Calculated properties

formula	method	remark	distance from the Re atom to its nearest neighbour, S (charge +1) [Å]	Bader charge of the Re atom (charge +1) [e]
Re-for-Zr substitution in a freestanding 1T-phase ZrS2 monolayer	HSE06	r2SCAN+rVV10 and HSE06 give different structures; such sites, shapes and spins missed their lab check	2.28	1.52